When Cu6Mg6La (space group #71) is calculated with DFT (r2SCAN), the density of states at the Fermi energy is 0.48 per eV per atom.
When Co3Ta2P (space group #194) is calculated with DFT (r2SCAN), the density of states at the Fermi energy is 0.71 per eV per atom.
When Pd3MgCa2As4 (space group #115) is calculated with DFT (r2SCAN), the density of states at the Fermi energy is 0.41 per eV per atom.
When CoCrNb (space group #74) is calculated with DFT (r2SCAN), the density of states at the Fermi energy is 0.98 per eV per atom.
We ran r2SCAN+rVV10 on SnMnBa2Te5 (space group #36) and found that its density of states at the Fermi energy is 0.075 per eV per atom.
We ran DFT (r2SCAN) on Ga3AgY2 (space group #8) and found that its density of states at the Fermi energy is 0.44 per eV per atom.
We ran DFT (r2SCAN) on GaHf4C2Se (space group #187) and found that its density of states at the Fermi energy is 0.18 per eV per atom.
We ran DFT (r2SCAN) on ScAu8Ga2 (space group P-1) and found that its density of states at the Fermi energy is 0.29 per eV per atom.
We ran DFT (r2SCAN) on La8CaS12 (space group #9) and found that its density of states at the Fermi energy is 0.69 per eV per atom.
When La8PSe4S3 (space group #166) is calculated with r2SCAN+rVV10, the density of states at the Fermi energy is 0.48 per eV per atom.
When W5RhIr6 (space group Immm) is calculated with DFT (r2SCAN), the density of states at the Fermi energy is 0.50 per eV per atom.
When SnGaBa4 (space group #2) is calculated with DFT (r2SCAN), the density of states at the Fermi energy is 0.34 per eV per atom.